r2SCAN meta-GGA predicts that RbBiNb2O7 (space group Pmc21) has an electron mass (along c) of 0.52 m_e and an electron mass (along b) of 0.67 m_e.

r2SCAN meta-GGA gives Li2PbZrF8 (space group I-4) an electron mass (in the ab plane) of 20 m_e and an electron mass (along c) of 43 m_e.

r2SCAN+U predicts that Cs2InV2F7 (space group I4/mmm) has an electron mass (in the ab plane) of 0.48 m_e.

r2SCAN meta-GGA gives MgPdTeO6 (space group P-31c) an electron mass (in the ab plane) of 2.6 m_e and an electron mass (along c) of 5.1 m_e.